The reaction Si-OH + HF → Si-F + H2O of one molecule with one Si-OH bond in non-crystalline SiO2 with 1 mol of OH per 6 mol of Si (simulation cell Si36O75H6) (at one 1.61 Å bond picked as typical, with the attacked Si bonded to 4 O, and the leaving O to 1 H and 1 Si at an angle of 124° to the bond, in the product) was studied in r2SCAN+rVV10 (remark: the glass is a bond-switching model), where its distance from the attacked Si to the molecule's F equals 1.58 Å.
Within r2SCAN+rVV10, the reaction Si-H + HF → Si-F + H2 of one molecule with one Si-H bond in hydrogenated amorphous silicon carbonitride (SiCN:H) with 21% H (modelled as Si46N32C26H28) (at one 1.49 Å bond picked as typical, with the attacked Si bonded to H at 1.49, N at 1.80, C at 1.88 and C at 1.96 Å, and the leaving H to 1 Si, in the product) (remark: the glass is a bond-switching model) is found to have a distance from the attacked Si to the molecule's F of 1.63 Å.
The reaction Si-CH3 + HF → Si-F + CH4 of one molecule with one Si-CH3 bond in methylated silica glass (SiCOH) with three Si atoms per methyl group (simulation cell Si30C10O55H30) (in the product state for a single 1.84 Å bond selected for its low transition-state energy, attacked Si coordinated by 3 O and 1 C, leaving C by 3 H and 1 Si at 110°, 111° and 112° to that bond) was studied in r2SCAN+rVV10 (remark: the glass is a bond-switching model), where its distance from the attacked Si to the molecule's F equals 1.59 Å.
Within r2SCAN+rVV10, the reaction Si-CH3 + HF → Si-F + CH4 of one molecule with one Si-CH3 bond in amorphous carbon-doped silicon oxide (SiCOH) with a methyl/Si molar ratio of unity (represented by Si22C22O33H66) (once the molecule has reacted with one 1.84 Å bond taken as typical, where the attacked silicon was bonded to 3 O and 1 C and the departing carbon to 3 H and 1 Si, making angles of 110°, 111° and 113° with the bond) (remark: the glass is a bond-switching model) is found to have a distance from the attacked Si to the molecule's F of 1.59 Å.
Within r2SCAN+rVV10, the reaction Si-H + HF → Si-F + H2 of one molecule with one Si-H bond in a-Si:H with C_H = 10 at.% (simulation cell: H12Si108) (at one 1.49 Å bond picked for a low transition state, with the attacked Si bonded to H at 1.49, H at 1.49, Si at 2.30 and Si at 2.30 Å, and the leaving H to Si at 1.49 Å, the 1st of 2 such, in the product) (remark: a learned potential made the glass) is found to have a distance from the attacked Si to the molecule's F of 1.63 Å.
The reaction Si-H + HF → Si-F + H2 of one molecule with one Si-H bond in silicon-rich hydrogenated amorphous silicon nitride (SiN:H) with 13% H (modelled as Si52N56H16) (at one 1.49 Å bond picked for a low transition state, with the attacked Si bonded to 1 H, 2 N and 1 Si, and the leaving H to 1 Si, in the product) was studied in r2SCAN+rVV10 (remark: the glass is a bond-switching model), where its distance from the attacked Si to the molecule's F equals 1.62 Å.
Within r2SCAN+rVV10, the reaction Si-F + HF → Si-F + HF of one molecule with one Si-F bond in fluorinated silica glass (SiOF) at 7 at.% F (simulated as Si36F8O68) (at one 1.59 Å bond picked as typical, with the attacked Si bonded to 1 F and 3 O, and the leaving F to 1 Si, in the product) (remark: the glass is a bond-switching model) is found to have a distance from the attacked Si to the molecule's F of 1.59 Å.
The reaction Si-CH3 + HF → Si-F + CH4 of one molecule with one Si-CH3 bond in a-SiCN:H with 39 at.% H (modeled as Si36N22C28H54) (at one 1.85 Å bond picked for a low product, with the attacked Si bonded to 2 N and 2 C, and the leaving C to 3 H and 1 Si at angles of 108°, 110° and 114° to the bond, in the product) was studied in r2SCAN+rVV10 (remark: the glass is a bond-switching model), where its distance from the attacked Si to the molecule's F equals 1.62 Å.
The reaction Si-H + HF → Si-F + H2 of one molecule with one Si-H bond in a-SiC:H (42 at.% H, Si40C44H60) (at one 1.49 Å bond picked as typical, with the attacked Si bonded to 2 H and 2 C, and the leaving H to 1 Si, in the product) was studied in r2SCAN+rVV10 (remark: the glass is a bond-switching model), where its distance from the attacked Si to the molecule's F equals 1.63 Å.
Within r2SCAN+rVV10, the reaction Si-CH3 + HF → Si-F + CH4 of one molecule with one Si-CH3 bond in methylated silica glass (SiCOH) with three Si atoms for every two methyl groups (simulation cell Si27C18O45H54) (in the product state for a single 1.83 Å bond selected for its low transition-state energy, attacked Si coordinated by 3 O and 1 C, leaving C by 3 H and 1 Si at 109°, 110° and 113° to that bond) (remark: the glass is a bond-switching model) is found to have a distance from the attacked Si to the molecule's F of 1.59 Å.